Simulation summary

| Formula | Symmetry | System | Method | Remark | Surface energy [J/m²] |
|---|---|---|---|---|---|
| tetragonal Y$_{2}$ScGe$_{2}$ | P4/mbm | (100)-oriented surface, 7.3 Å slab | HISS | doubtful: it includes the strain energy of another functional's geometry | 1.62 |
| trigonal Nb$_{2}$Ru | P$\bar{3}$m1 | (10$\bar{1}$0)-oriented surface, 15.6 Å slab | PET-OMat-S (machine-learned potential) | - | 2.44 |
| NbSn | Cmcm | (001) surface, 4.4 Å film | optB88-vdW | doubtful: it includes the strain energy of another functional's geometry | 1.51 |
| monoclinic Cd$_{3}$O$_{2}$S | Cc | (010)-oriented surface, 5.7 Å slab | r²SCAN+rVV10 | doubtful: it includes the strain energy of another functional's geometry | 0.73 |
| SrMn2F6 | P-31m | (10-11) surface, 14.0 Å film | r²SCAN+rVV10 | doubtful: it includes the strain energy of another functional's geometry | 0.57 |
| orthorhombic ordered Mg$_{0.4}$Cd$_{0.6}$Se$_{0.4}$Te$_{0.6}$ | Imm2 | (010)-oriented surface, 6.7 Å slab | HSE06 | - | 0.33 |
| tetragonal Ag$_{2}$HgGeSe$_{4}$ | I$\bar{4}$2m | (100)-oriented surface, 5.9 Å slab | vdW-DF-C09 | doubtful: it includes the strain energy of another functional's geometry | 0.60 |
| Ti2Zn5Si | Pbam | (100) surface, 5.5 Å film | MACE-MPA-0 (machine-learned potential) | - | 1.64 |
| tetragonal ordered Mg$_{0.4}$Zn$_{0.6}$Se | I$\bar{4}$m2 | (100)-oriented surface, 4.1 Å slab | HSE06 | - | 0.32 |
| orthorhombic Sc$_{6}$NiGa$_{5}$ | Cmmm | (010)-oriented surface, 20.8 Å slab | LDA | doubtful: it includes the strain energy of another functional's geometry | 1.44 |
| L12 Pd$_{3}$Ag | - | (311)-oriented surface, 10.6 Å slab | EAM (force field) | - | 1.58 |
| orthorhombic TaNb$_{2}$W$_{2}$Mo | Cmmm | (010)-oriented surface, 11.4 Å slab | r²SCAN+SOC | doubtful: it includes the strain energy of another functional's geometry | 2.80 |
| monoclinic Ca$_{5}$ZnO$_{6}$ | C2/m | (010)-oriented surface, 10.0 Å slab | HSE06 | - | 1.43 |
| orthorhombic BaPd$_{2}$Al$_{5}$ | Immm | (010)-oriented surface, 11.0 Å slab | r2SCAN | - | 1.17 |
| rhombohedral Mg$_{2}$In$_{3}$ | R$\bar{3}$m | (10$\bar{1}$1)-oriented surface, 11.5 Å slab | PBEsol | - | 0.66 |
| monoclinic Ta$_{4}$MoVC$_{6}$ | C2/m | (110)-oriented surface, 8.8 Å slab | HSE06 | doubtful: it includes the strain energy of another functional's geometry | 2.39 |